Calculated properties

Co4HfTaSi4 [Cmmm] by DFT (r2SCAN) => electronic DOS in a window of about ±0.2 eV centered on the Fermi energy 0.401 states/eV per atom
monoclinic ZnCd2STe2 [#8] by DFT (PBEsol) => theoretical minimum vertical band gap 0.661 eV
rhombohedral RhCsF6 [#148] by SevenNet-0 (machine-learned potential) => B0 12 GPa
rhombohedral cesium hexafluoroaurate [#166], +1% biaxial strain in (0001), no Poisson relaxation by PBEsol+D3(BJ) => theoretical minimum vertical band gap 2.113 eV